Calculated properties

| Compound | Method | Partial atomic charge (Hirshfeld) on Ru in product 1 [e] | r(Cl–H) for the bond formed in the second product [Å] | Mayer bond order of the new Cl-H bond in the second product | Hirshfeld atomic charge of Cl in the second reaction product [e] |
|---|---|---|---|---|---|
| gas-phase abstraction Ru(C2H5)Cp(CO)2 + Cl → Ru(CH3CH)Cp(CO)2 + HCl | ωB97X-D3(BJ) | 0.33 | 1.28 | 0.99 | -0.13 |